First-principles data

Task: estimate the r2SCAN meta-GGA result for In<sub>2</sub>Ga<sub>2</sub>AsBi<sub>3</sub> [Pmm2] (keeping the In<sub>2</sub>Ga<sub>2</sub>AsSb<sub>3</sub> lattice).
Answer: density of states within about 0.2 eV of the Fermi energy 0.046 states/eV per atom